First-principles data

* gas-phase oxidative addition of CH₃CH₂I to the acetylacetonate complex Ir(C₂H₄)(acac), yielding the iodine-bearing product Ir(C₂H₄)(C₂H₅)(acac)I, acac: acetylacetonate: r2SCAN-D4//ωB97X-D3(BJ) (remark: the same calculation in ωB97M-V missed its lab check on activation energies; backside and radical paths weren't searched) enthalpic barrier at 298 K from infinitely separated reactants along the singlet reaction path -64.3 kJ mol⁻¹
* gas-phase oxidative addition Ru(Me-amd)2(CO) + SiH2Cl2 → Ru(Me-amd)2(SiH2Cl)Cl(CO), Me-amd: N,N'-dimethylacetamidinate: PBE0-D3(BJ)//ωB97X-D3(BJ) (remark: the same calculation in ωB97M-V missed its lab check on activation energies) enthalpic barrier at 298 K from infinitely separated reactants along the singlet reaction path -14.2 kJ mol⁻¹
* homogeneous gas reaction Al(C₂H₅)₃ + H → Al(CH₃CH)(C₂H₅)₂ + H₂ (abstraction by H): ωB97M-V//ωB97X-D3(BJ) (remark: this method missed its lab check on activation energies) enthalpy of activation at 298 K (doublet pathway, from separated reactants) 16.8 kJ mol⁻¹
* gas-phase protolysis Ru(CH3)Cp(CO)2 + HCOOH → Ru(HCOO)(CH3)(CO)2 + CpH: PW6B95-D3(BJ)//ωB97X-D3(BJ) (ωB97X-V for some structures) (remark: the same calculation in ωB97M-V missed its lab check on activation energies; part of the path wasn't followed, so the barrier may be higher) enthalpic barrier at 298 K from infinitely separated reactants along the singlet reaction path 143.1 kJ mol⁻¹
* gas-phase protolysis TaH3Cp2 + PH3 → TaH2(PH2)Cp2 + H2: PBE0-D3(BJ)//ωB97X-D3(BJ) (remark: the same calculation in ωB97M-V missed its lab check on activation energies) enthalpic barrier at 298 K from infinitely separated reactants along the singlet reaction path 153.9 kJ mol⁻¹
* gas-phase ligand exchange between Ti(CH₃)I₃ and Al(CH₃)₃ to form Ti(CH₃)₂I₂ and Al(CH₃)₂I: ωB97M-V//ωB97X-D3(BJ) (remark: not checked against measurements; the saddle lies below the separated products; a lower saddle may exist) enthalpic barrier at 298 K from infinitely separated reactants along the singlet reaction path -7.7 kJ mol⁻¹
* the gas-phase ligand exchange GaH2(CH3) + SiH4 → GaH3 + SiH3CH3: PBE0-D3(BJ)//ωB97X-D3(BJ) (remark: not checked against measurements) enthalpic barrier at 298 K from infinitely separated reactants along the singlet reaction path 97.3 kJ mol⁻¹
* protonolysis channel of the gas-phase MoI₄ + (CH₃)₂NNH₂ reaction leading to Mo(CH₃N(CH₃)NH)I3 + HI: PBE0-D3(BJ)//ωB97X-D3(BJ) (remark: the same calculation in ωB97M-V missed its lab check on activation energies; the saddle lies below the separated products) H(TS) − H(separated reactants) at 298 K on the triplet (S = 1) surface -9.4 kJ mol⁻¹
* gas-phase protolysis Rh(EtCp)(chd) + N2H4 → Rh(NH2NH)(chd) + EtCpH, EtCpH: 1-ethylcyclopentadiene, chd: 1,3-cyclohexadiene: ωB97M-V//ωB97X-D3(BJ) (remark: this method missed its lab check on activation energies) enthalpic barrier at 298 K from infinitely separated reactants along the singlet reaction path 161.3 kJ mol⁻¹
* gas-phase formation of Mo(CH₃CH₂O)Cl₄ and HCl from MoCl₅ and CH₃CH₂OH by protonolysis: PW6B95-D3(BJ)//ωB97X-D3(BJ) (remark: the same calculation in ωB97M-V missed its lab check on activation energies) enthalpy of activation at 298 K (doublet pathway, from separated reactants) -3.8 kJ mol⁻¹
* gas-phase protolysis of SiI₂(CH₃)(N(CH₃)₂) by HI to SiI₃N(CH₃)₂ + CH₄: PW6B95-D3(BJ)//ωB97X-D3(BJ) (remark: the same calculation in ωB97M-V missed its lab check on activation energies) enthalpic barrier at 298 K from infinitely separated reactants along the singlet reaction path 173.7 kJ mol⁻¹
* gas-phase ligand exchange between Si(OCH₃)₄ and GeH₄ to form SiH(OCH₃)₃ and GeH₃OCH₃: PBE0-D3(BJ)//ωB97X-D3(BJ) (remark: not checked against measurements) enthalpic barrier at 298 K from infinitely separated reactants along the singlet reaction path 145.0 kJ mol⁻¹
* gas-phase ligand exchange between TiHBr₃ and SiH₄ to form TiH₂Br₂ and SiH₃Br: ωB97M-V//ωB97X-D3(BJ) (remark: not checked against measurements; the saddle lies below the separated products) enthalpic barrier at 298 K from infinitely separated reactants along the singlet reaction path 93.1 kJ mol⁻¹
* gas-phase formation of Zr(NH₂)₂Cl₂ and HCl from Zr(NH₂)Cl₃ and NH₃ by protonolysis: r2SCAN-D4//ωB97X-D3(BJ) (remark: the same calculation in ωB97M-V missed its lab check on activation energies; the saddle lies below the separated products; a lower saddle may exist) enthalpic barrier at 298 K from infinitely separated reactants along the singlet reaction path 76.3 kJ mol⁻¹
* gas-phase reaction Mo(N(CH3)2)4 + cyclo[NHSiH2NHSiH2] → Mo(cyclo[NSiH2NHSiH2])(N(CH3)2)3 + HN(CH3)2, second reactant: a molecular model of a silazane ring of two Si; surface modeled: silicon nitride: PW6B95-D3(BJ)//ωB97X-D3(BJ) (remark: not checked against measurements; a structure keeps a stray imaginary mode) enthalpic barrier at 298 K from infinitely separated reactants along the singlet reaction path 41.3 kJ mol⁻¹
* the gas-phase protolysis Cu(P(CH3)3)Cp + HCOOH → Cu(P(CH3)3)(HCOO) + CpH: PW6B95-D3(BJ)//ωB97X-D3(BJ) (remark: the same calculation in ωB97M-V missed its lab check on activation energies) enthalpic barrier at 298 K from infinitely separated reactants along the singlet reaction path 23.5 kJ mol⁻¹